Calculated properties

crystal & system & functional & remark & result \\
\hline
the reaction MoCl4* → MoCl3* + Cl* on Mo(110) precovered with 23.2 B per nm² & 1.12 nm² cell & harmonic transition-state theory on RPBE//rev-vdW-DF2 & the barrier may be too low, as DFT didn't follow the whole path; may be too fast, as any rise to the separated fragments isn't counted & log₁₀ of the surface reaction probability per collision from the gas phase at 300 °C 0.0 \\
reaction Ru(dmbd)(CO)3* → Ru(CH3C(CH)C(CH2)CH3)(CO)3* + H* on Ru(0001) precovered with 7.5 H per nm² & 1.59 nm² cell, dmbd: 2,3-dimethylbutadiene & harmonic transition-state theory on optB88-vdW//rev-vdW-DF2 & the same calculation in rev-vdW-DF2 missed its lab check on clean surfaces' barriers; DFT didn't follow the whole path; may be too fast, as any rise to the separated fragments isn't counted & common logarithm of the reaction probability per surface collision from the gas phase at 300 °C, layer blocking not included 0.0 \\